r2SCAN+rVV10 run on one In atom on free-standing monolayer GaS with one S vacancy in the upper face, at the transition state for passing through finished: height above the sheet's mid-plane = -0.12 Å, Bader charge of In = 0.57 e, Hirshfeld moment of In = 0.10 μB, net spin moment = 1 μB, shortest In-S distance = 2.51 Å, shortest In-Ga distance = 2.53 Å
r2SCAN+rVV10 run on Rh single atom + V_S(top) in free-standing 1T-PtS2 monolayer, where it lands from above (remark: this method missed its lab check) finished: height above the sheet's mid-plane = 1.42 Å
r2SCAN+rVV10 run on one tantalum atom on an unsupported 1H-phase WS2 monolayer with one sulfur vacancy on the upper side, where it lands from below (remark: this method missed its lab check) finished: height above the sheet's mid-plane = -3.07 Å
r2SCAN+rVV10 run on one zinc atom on an unsupported 1H-phase WS2 monolayer with one sulfur vacancy on the upper side, at the transition state for passing through finished: height above the sheet's mid-plane = -1.64 Å, Bader charge of Zn = 0.63 e, Hirshfeld moment of Zn = 0.09 μB, net spin moment = 2 μB, shortest Zn-S distance = 2.09 Å, shortest Zn-W distance = 2.43 Å
r2SCAN+rVV10 run on single Ag atom on freestanding GaS monolayer with one S vacancy in the top S layer, at the transition state for passing through finished: height above the sheet's mid-plane = -1.28 Å, Bader charge of Ag = 0.16 e, Hirshfeld moment of Ag = 0.05 μB, net spin moment = 1 μB, shortest Ag-S distance = 2.38 Å, shortest Ag-Ga distance = 2.39 Å
r2SCAN+rVV10 run on one Na atom on free-standing monolayer 1H-WSe2 with two neighbouring Se vacancies in the upper face, where it lands from above (remark: this method missed its lab check) finished: height above the sheet's mid-plane = 2.81 Å
r2SCAN+rVV10 run on one Ta atom on free-standing monolayer 1T-PtSe2 with one Pt vacancy, where it lands from above (remark: this method missed its lab check; the atom pulls one of the sheet's from its place) finished: height above the sheet's mid-plane = 0.21 Å
rev-vdW-DF2 run on lone aluminum adatom on suspended monolayer 1H-TaS2 with one oxygen dopant replacing an S atom of the upper face, at the transition state for passing through finished: height above the sheet's mid-plane = -1.06 Å, Bader charge of Al = 2.20 e, Hirshfeld moment of Al = 0.00 μB, net spin moment = 0 μB, shortest Al-O distance = 1.85 Å, shortest Al-S distance = 2.13 Å
r2SCAN+rVV10 run on one Ga atom on free-standing monolayer 1H-MoS2 with O in place of one S of the upper face, at the transition state for passing through finished: height above the sheet's mid-plane = -1.54 Å, Bader charge of Ga = 0.87 e, Hirshfeld moment of Ga = 0.01 μB, net spin moment = 1 μB, shortest Ga-S distance = 2.10 Å, shortest Ga-Mo distance = 2.35 Å
r2SCAN+rVV10 run on one Rh atom on free-standing monolayer 1H-MoSe2 with a vacancy of one Mo and three of its Se neighbours (cut from the upper face), where it lands from above (remark: this method missed its lab check) finished: height above the sheet's mid-plane = 0.05 Å
r2SCAN+rVV10 run on W single atom + V_S(top) in free-standing 1T-TiS2 monolayer, where it lands from below (remark: this method missed its lab check) finished: height above the sheet's mid-plane = -1.76 Å
r2SCAN+rVV10 run on one Zn atom on free-standing monolayer 1H-WSe2 with one Se vacancy in the upper face, where it lands from above (remark: this method missed its lab check) finished: height above the sheet's mid-plane = 3.77 Å
r2SCAN+rVV10 run on one Ti atom on a free-standing h-BN sheet, one layer thick, with a 21.8° grain boundary built from 5-7 dislocation cores with B-B bonds, where it lands from below (remark: this method missed its lab check) finished: height above the sheet's mid-plane = -1.77 Å
r2SCAN+rVV10 run on Ti single atom + V_Se(top) in free-standing 1T-PtSe2 monolayer, where it lands from below (remark: this method missed its lab check) finished: height above the sheet's mid-plane = -2.06 Å
r2SCAN+rVV10 run on single Na atom on freestanding InSe monolayer with one Se vacancy in the top Se layer, where it lands from below (remark: this method missed its lab check) finished: height above the sheet's mid-plane = -4.45 Å
r2SCAN+rVV10 run on single Mg atom on freestanding GaSe monolayer with one Se vacancy in the top Se layer, where it lands from below (remark: this method missed its lab check) finished: height above the sheet's mid-plane = -3.56 Å
r2SCAN+rVV10 run on one lead atom on an unsupported 1H-phase WS2 monolayer with one sulfur vacancy on the upper side, where it lands from below (remark: this method missed its lab check) finished: height above the sheet's mid-plane = -3.82 Å
r2SCAN+rVV10 run on one scandium atom on an unsupported 1H-phase MoSe2 monolayer with one selenium vacancy on the upper side, at the transition state for passing through finished: height above the sheet's mid-plane = 0.56 Å, Bader charge of Sc = 1.44 e, Hirshfeld moment of Sc = 0.21 μB, net spin moment = 1 μB, shortest Sc-Se distance = 2.48 Å, shortest Sc-Mo distance = 2.50 Å
r2SCAN+rVV10 run on Cu adatom on a free-standing 1H-MoS2 monolayer with a single top-side S vacancy, biaxially stretched by 6%, at the transition state for passing through finished: height above the sheet's mid-plane = 0.00 Å, Bader charge of Cu = 0.33 e, Hirshfeld moment of Cu = 0.01 μB, net spin moment = 1 μB, shortest Cu-S distance = 2.06 Å, shortest Cu-Mo distance = 2.49 Å
rev-vdW-DF2 run on one Bi atom on free-standing monolayer 1H-NbS2 with one S vacancy in the upper face, where it lands from below (remark: the same calculation in r2SCAN+rVV10 missed its lab check) finished: height above the sheet's mid-plane = -3.14 Å
r2SCAN+rVV10 run on lone lithium adatom on suspended monolayer 1H-WS2 with one oxygen dopant replacing an S atom of the upper face, where it lands from above (remark: this method missed its lab check) finished: height above the sheet's mid-plane = 2.67 Å
r2SCAN+rVV10 run on one indium atom on an unsupported 1H-phase MoS2 monolayer with one sulfur vacancy on the upper side, where it lands from above (remark: this method missed its lab check) finished: height above the sheet's mid-plane = 2.88 Å
r2SCAN+rVV10 run on one Ni atom on a free-standing h-BN sheet, one layer thick, with a 21.8° grain boundary built from 5-7 dislocation cores with B-B bonds, at the transition state for passing through finished: height above the sheet's mid-plane = -0.50 Å, Bader charge of Ni = 0.22 e, Hirshfeld moment of Ni = 0.00 μB, net spin moment = 0 μB, shortest Ni-N distance = 1.77 Å, shortest Ni-B distance = 1.84 Å
r2SCAN+rVV10 run on lone antimony adatom on suspended monolayer 1H-WSe2 with one oxygen dopant replacing an Se atom of the upper face, where it lands from above (remark: this method missed its lab check) finished: height above the sheet's mid-plane = 4.16 Å
r2SCAN+rVV10 run on one tungsten atom on an unsupported 1H-phase MoTe2 monolayer with one tellurium vacancy on the upper side, where it lands from above (remark: this method missed its lab check) finished: height above the sheet's mid-plane = 1.02 Å
r2SCAN+rVV10 run on lone zinc adatom on suspended monolayer 1H-MoS2 with one oxygen dopant replacing an S atom of the upper face, where it lands from below (remark: this method missed its lab check) finished: height above the sheet's mid-plane = -4.23 Å
r2SCAN+rVV10 run on single Y atom on freestanding GaS monolayer with one S vacancy in the top S layer, where it lands from above (remark: this method missed its lab check) finished: height above the sheet's mid-plane = 3.18 Å
r2SCAN+rVV10 run on one Ir atom on a free-standing 1H-WSe2 sheet with an isolated W vacancy, where it lands from below (remark: this method missed its lab check) finished: height above the sheet's mid-plane = -2.42 Å
r2SCAN+rVV10 run on Na single atom + V_S(top) in free-standing 1T-HfS2 monolayer, where it lands from below (remark: this method missed its lab check) finished: height above the sheet's mid-plane = -3.18 Å
r2SCAN+rVV10 run on one lithium atom on an unsupported 1H-phase WSe2 monolayer with one selenium vacancy on the upper side, where it lands from above (remark: this method missed its lab check) finished: height above the sheet's mid-plane = 2.35 Å
r2SCAN+rVV10 run on single Au atom on S-deficient freestanding monolayer 1H-MoS2, two neighbouring S atoms removed from the top surface, at the transition state for passing through finished: height above the sheet's mid-plane = -1.48 Å, Bader charge of Au = -0.11 e, Hirshfeld moment of Au = 0.03 μB, net spin moment = 1 μB, shortest Au-S distance = 2.22 Å, shortest Au-Mo distance = 2.57 Å
r2SCAN+rVV10 run on single W atom on free-standing monolayer 1H-MoS2 with a V_MoS3 vacancy complex (one Mo and three neighbouring S, cut from the upper face), where it lands from below (remark: this method missed its lab check) finished: height above the sheet's mid-plane = -0.15 Å